{"compound": "amorphous InGaZnO4", "system": "Zn atom (bonded to 5 O; 3.45 Å from the defect) at interstitial H (charge +1; as a hydroxyl; nearest metals In at 2.4 Å, In at 2.7 Å, Zn at 2.8 Å, Ga at 2.8 Å and In at 2.9 Å)", "method": "r²SCAN", "remark": "such values missed their lab check; a learned potential made the glass; the sign means little, as η is near 1", "zinc-67 quadrupolar coupling C_Q [MHz]": -11.2, "electric-field-gradient (EFG) asymmetry η": 0.96}